DFT results

When a (0001)-oriented surface of RhCu₂ (P-3m1) is calculated with r²SCAN, the surface energy γ is 1.85 J/m^2. When the (010) surface of Ag2PbGeSe4 (I222) is calculated with r2SCAN+rVV10, the surface energy γ is 0.32 J/m^2. We ran r²SCAN on the (0001) surface of Cu3Si (P63/mmc) and found that its surface energy γ is 1.20 J/m^2. When the (111) surface of Ta3V7Si6 (Cm) is calculated with r²SCAN, the surface energy γ is 2.57 J/m^2.